DFT results

amorphous SiO2 with 4.1 OH per nm², reaction O-[C3H9Si]* + Ta(NMe2)5 → O-Ta(NMe2)4* + [C3H9Si]NMe2 (Ta(NMe2)5 = pentakis(dimethylamido)tantalum) at a full inhibitor layer of (dimethylamino)trimethylsilane (bound by SiMe3(NMe2) + H* → SiC3H9* + C2H7N; 2.8 per nm²), 1.45 nm² cell, gas at 10 Pa; transition-state theory on HSE06-D3(BJ)//r²SCAN+rVV10 (remark: not checked against measurements; from a constrained structure, not a true saddle; one patch of a glass that a learned potential made; the slab has a lower form; with estimated vibrations); log10 k$_{fwd}$ (k$_{fwd}$ in s⁻¹, adsorbed reactant) at 250 °C: -22.9
hydroxylated m-ZrO$_{2}$($\bar{1}$11) with 4.5 bridging OH/nm², reaction MoCl5 → MoCl4* + Cl* at a full inhibitor layer of aniline (bound by aniline + OH* → C6H6N* + H2O; 2.3 per nm²), 1.33 nm² periodic slab, gas held at 10 Pa; transition-state theory on HSE06-D3(BJ)//r²SCAN+rVV10 (remark: not checked against measurements; an unconfirmed saddle; other bonds change too; with estimated vibrations); log10 k$_{fwd}$ (k$_{fwd}$ in s⁻¹, adsorbed reactant) at 400 °C: 9.6
clean (111) facet of Cu, reaction HfCp(NMe2)3 → Hf(C5H5)(NMe2)2* + NMe2* (HfCp(NMe2)3 = (cyclopentadienyl)tris(dimethylamido)hafnium) at a full inhibitor layer of butanethiol (bound by BuSH → C4H9S* + ½ H2; 6.1 per nm²), less one molecule per cell,, 1.48 nm² periodic slab, gas held at 10 Pa; transition-state theory on optB88-vdW//r²SCAN+rVV10 (remark: not checked against measurements; a surface atom is drawn up, over an unknown barrier; from a constrained structure, not a true saddle; its electronic state is in doubt; with estimated vibrations); log10 k$_{fwd}$ (k$_{fwd}$ in s⁻¹, adsorbed reactant) at 250 °C: -26.1
clean (110) facet of W, reaction [C2H3O2]* + Mo(PhEt)2 → [C2H3O2]Mo(PhEt)* + PhEt (Mo(PhEt)2 = bis(ethylbenzene)molybdenum) at a full inhibitor layer of acetic acid (bound by AcOH → C2H3O2* + ½ H2; 7.4 per nm²), less one molecule per cell,, 1.48 nm² periodic slab, gas held at 10 Pa; transition-state theory on optB88-vdW//r²SCAN+rVV10 (remark: not checked against measurements; from a constrained structure, not a true saddle; the top may be a constrained point on the way into the layer; the true top may be higher; with estimated vibrations); log10 k$_{fwd}$ (k$_{fwd}$ in s⁻¹, adsorbed reactant) at 250 °C: -18.3
clean (0001) facet of Ru, reaction Ru(tmm)(CO)3 → Ru(tmm)(CO)2* + CO* (Ru(tmm)(CO)3 = tricarbonyl(trimethylenemethane)ruthenium) at a full inhibitor layer of 1,3-dimethylimidazol-2-ylidene (bound by IMe → C5H7N2* + ½ H2; 3.8 per nm²), 1.57 nm² periodic slab, gas held at 10 Pa; transition-state theory on optB88-vdW//r²SCAN+rVV10 (remark: not checked against measurements; from a constrained structure, not a true saddle; with estimated vibrations); log10 k$_{fwd}$ (k$_{fwd}$ in s⁻¹, adsorbed reactant) at 250 °C: -29.1
clean (110) facet of Mo, reaction BuNH2 → C4H10N* + H* (by N-H scission; BuNH2 = butylamine), 1.12 nm² periodic slab, gas held at 10 Pa; transition-state theory on optB88-vdW//r²SCAN+rVV10 (remark: r2SCAN+rVV10 missed its lab check on sticking probabilities; with estimated vibrations); log10 k$_{fwd}$ (k$_{fwd}$ in s⁻¹, adsorbed reactant) at 250 °C: 6.4
amorphous Si$_{3}$N$_{4}$, surface groups: 4.3 NH$_{2}$/nm² + 4.3 NH/nm², reaction N-[C4H8O]* + Hf(OtBu)4 → N-Hf(OtBu)3* + [C4H8O]OtBu* (Hf(OtBu)4 = tetrakis(tert-butoxo)hafnium) at a full inhibitor layer of butanal (bound by butanal → C4H8O*; 0.9 per nm²), 1.16 nm² periodic slab, gas held at 10 Pa; transition-state theory on ωB97M-V//r²SCAN+rVV10 (remark: not checked against measurements; a higher saddle may lie on the way; an unconfirmed saddle; crowded by its periodic images; its edge-sharing tetrahedra may be unusually reactive; one patch of a glass that a learned potential made; the slab has a lower form; with estimated vibrations); log10 k$_{fwd}$ (k$_{fwd}$ in s⁻¹, adsorbed reactant) at 250 °C: -15.5
clean TiN(100), reaction [C4H7O]* + HfCl4 → Cl* + [C4H7O]HfCl3* at a full inhibitor layer of butanal (bound by butanal → C4H7O* + ½ H2; 5.6 per nm²), 1.78 nm² periodic slab, gas held at 10 Pa; transition-state theory on rev-vdW-DF2//r²SCAN+rVV10 (remark: not checked against measurements; from a constrained structure, not a true saddle; its electronic state is in doubt; with estimated vibrations); log10 k$_{fwd}$ (k$_{fwd}$ in s⁻¹, adsorbed reactant) at 250 °C: -2.0
non-crystalline HfO$_{2}$ with 6.7 surface OH groups per square nanometer, reaction HfCl4 → HfCl3* + Cl*, 1.19 nm² periodic slab, gas held at 10 Pa; transition-state theory on HSE06-D3(BJ)//r²SCAN+rVV10 (remark: r2SCAN+rVV10 missed its lab check on sticking probabilities; one patch of a glass that a learned potential made); log10 k$_{fwd}$ (k$_{fwd}$ in s⁻¹, adsorbed reactant) at 250 °C: 5.4
AlN(0001), with NH2 on three in four of the top Al atoms and NH3 on the rest, reaction N-H* + Mo(MeCp)(CO)2(NO) → N-Mo(CO)2(NO)* + MeCpH (Mo(MeCp)(CO)2(NO) = dicarbonyl(methylcyclopentadienyl)(nitrosyl)molybdenum), 1.00 nm² cell, gas at 10 Pa; transition-state theory on optB88-vdW//r²SCAN+rVV10 (remark: r2SCAN+rVV10 missed its lab check on sticking probabilities; a higher saddle may lie on the way; the polar slab has an unscreened field; with estimated vibrations); log10 k$_{fwd}$ (k$_{fwd}$ in s⁻¹, adsorbed reactant) at 250 °C: -14.5
clean (111) facet of Pt, reaction aniline → C6H6N* + H* (by C-H scission), 1.07 nm² periodic slab, gas held at 10 Pa; transition-state theory on optB88-vdW//r²SCAN+rVV10 (remark: r2SCAN+rVV10 missed its lab check on sticking probabilities; its electronic state is in doubt; with estimated vibrations); log10 k$_{fwd}$ (k$_{fwd}$ in s⁻¹, adsorbed reactant) at 250 °C: -0.9
H-terminated Si(100)-(2×1), one H per surface dimer atom, reaction Si-H* + HfI4 → Si-HfI3* + HI, 1.18 nm² periodic slab, gas held at 10 Pa; transition-state theory on ωB97M-V//r²SCAN+rVV10 (remark: r2SCAN+rVV10 missed its lab check on sticking probabilities; with estimated vibrations); log10 k$_{fwd}$ (k$_{fwd}$ in s⁻¹, adsorbed reactant) at 250 °C: -4.1